[r2SCAN+rVV10 with HSE06 band edges] AgHg2AlTe4 in I-42m, Hg on Ag's site, in the growth that favours it most: E_form at the VBM (q = +1) = -0.49 eV, E_form at the VBM (q = 0) = 0.48 eV, E_form at the VBM (q = -1) = 2.13 eV